DFT results

* YbO(OH) in No. 11: DFT (r2SCAN) modulus of elasticity in shear 64.8 GPa, Young's modulus (Y) 165 GPa, ν 0.27, ρ 8.17 g/cc, bulk modulus (K) 122 GPa, universal anisotropic index 0.39
* ScTiN2 in P4/mmm: DFT (r2SCAN) modulus of elasticity in shear 193 GPa, Young's modulus (Y) 461 GPa, ν 0.19, ρ 4.85 g/cc, bulk modulus (K) 251 GPa, universal anisotropic index 0.00
* SmRh3C in No. 221: DFT (r2SCAN) modulus of elasticity in shear 75.5 GPa, Young's modulus (Y) 202 GPa, ν 0.34, ρ 10.7 g/cc, bulk modulus (K) 208 GPa, universal anisotropic index 0.00
* Hf6PtSn in No. 200: DFT (r2SCAN) modulus of elasticity in shear 55.3 GPa, Young's modulus (Y) 145 GPa, ν 0.31, ρ 14 g/cc, bulk modulus (K) 129 GPa, universal anisotropic index 0.81